Compound & Space group & Case & Theory & Remark & Result & experiment \\
\hline
Ba$_2$ZrPbO$_6$ & I4/m & - & PBEsol & doubtful & directionally averaged hole effective mass (harmonic mean) 2.668 m_e & - \\
Mg2Cu3As & R-3m & - & r2SCAN & - & ρ 5.877 g/cm³; avg. NN distance r$_{NN}$ 2.638 Å; cell parameter a 5.026 Å; lattice constant c 12.18 Å; average Cu-site bond length (12 nearest neighbors) 2.719 Å & - \\
ScAgSe$_2$ & P$\bar{3}$m1 & at 2 GPa & PBE0 & - & calculated band gap 1.9 eV & - \\
Sn$_2$Si$_3$C$_3$ & Pm & biaxially strained by +1% in the (100) plane & optB88-vdW & - & N(E) within ~0.2 eV of E$_F$ 0.188 states/eV per atom & - \\
Y$_3$Ru$_2$Ni & P4/mmm & - & r2SCAN & - & cell parameter a 3.408 Å; lattice constant c 10.03 Å; ρ 7.524 g/cm³; avg. NN distance r$_{NN}$ 2.914 Å & - \\
GaSnSb & P$\bar{3}$m1 & - & LDA & - & cell volume per atom 30 A^3/atom & - \\
Zr$_2$InAl & P4/mmm & biaxially strained by +1% in the (100) plane & PBEsol & without LO-TO splitting & maximum zone-center phonon frequency (no LO-TO splitting) 300 cm⁻¹ & - \\
Mg$_3$ZnY$_2$Si$_4$ & Fmmm & - & HSE06 & - & cell volume per atom 19 A^3/atom & - \\
ZrRuFeSn & F-43m & - & r2SCAN & - & cell parameter a 6.333 Å; ρ 9.592 g/cm³; avg. NN distance r$_{NN}$ 2.742 Å; minimum first-shell coordination distance d$_{min}$ of Ru 2.742 Å; longest Ru–X distance (X = first-shell neighbor) 2.742 Å & - \\
Ti$_2$MoAu & P4/mmm & - & r2SCAN & - & lowest Γ-point phonon frequency excluding acoustic modes (imaginary reported as negative) 117.3 cm⁻¹ & - \\
CaF2-type NiSi$_2$ & - & - & r2SCAN & - & ρ(300 K) 12 μΩ·cm & resistivity = 50 μΩ cm (approximate value, silicide formed at 750 C) \\
CuSbAs$_2$ & I$\bar{4}$2d & - & PBEsol & - & cell volume per atom 24 A^3/atom & - \\
V$_3$Nb$_5$ & P4/mmm & - & HSE06 & - & N(E) within ~0.2 eV of E$_F$ 1.315 states/eV per atom & - \\
In$_3$AlNSb$_3$ & Amm2 & under +4.5% shear between [010] and [001] & LDA & - & calculated band gap 0.0 eV & - \\
AuSbO$_4$ & I$\bar{4}$ & - & r2SCAN & - & average electron effective mass 0.49 m_e & - \\
Sr$_2$Ag$_6$AlGa$_3$ & P$\bar{6}$m2 & - & vdW-DF3-opt1 & - & cell volume per atom 20 A^3/atom & - \\
NbWS3Te & P3m1 & - & LDA & - & formation energy -0.9 eV/atom & - \\
Sr$_2$MnO$_3$ & Immm & - & r2SCAN & - & magnetic moment per atom 0.6 μB per atom & - \\
LaPtCu$_4$ & P$\bar{6}$m2 & - & PET-OMAD-S (machine-learned potential) & - & lowest Γ-point phonon frequency excluding acoustic modes (imaginary reported as negative) 24.39 cm⁻¹ & - \\
CaIrNiSi$_2$ & I$\bar{4}$m2 & - & HSE06 & - & cell volume per atom 16 A^3/atom & - \\
BiGaSe$_2$Te & P2$_1$/m & at 3 GPa & HSE06+D3(BJ) & doubtful: the gap is so narrow that the bands may be crossed or inverted & calculated lowest direct band-gap energy E$_{dir}$ 0.654 eV & - \\
CrCo$_2$Al & Fm$\bar{3}$m & biaxially strained by +1% in the (001) plane & PBEsol & - & cell volume per atom 11 A^3/atom & - \\
B$_2$PN & I$\bar{4}$2d & - & GFN1-xTB (tight binding) & - & average electron effective mass 0.69 m_e & - \\
BaIrSiO6 & P312 & +2% uniaxial strain along [11-20], other dimensions held & HSE06 & doubtful & calculated band gap 0.9 eV & - \\
NaLi$_2$AcP$_2$ & P$\bar{3}$m1 & - & vdW-DF-cx & - & calculated band gap 0.9 eV & - \\
Mn$_3$Ir & Pm$\bar{3}$m & - & rMS-RPBEl & doubtful & formation energy 0.0 eV/atom & - \\
HfPt$_2$Au & I4/mmm & - & PBEsol & - & cell volume per atom 16 A^3/atom & - \\
NiAs-type BeSe & - & - & rev-vdW-DF2 & - & cell volume per atom 15 A^3/atom & - \\
AgBr₄LiZn & I4̄ & - & r2SCANh & - & calculated band gap 4.0 eV & - \\
NiTaO4 & F222 & on the lattice of FeTaO4 & r2SCAN+rVV10 & - & magnetic moment per atom 0.0 μB per atom & - \\
K$_2$BaW$_2$O$_8$ & R$\bar{3}$m & - & HSE06 & - & formation energy -2.4 eV/atom & - \\
MgHfNi$_2$ & Immm & - & r2SCAN & - & cell volume per atom 15 A^3/atom & - \\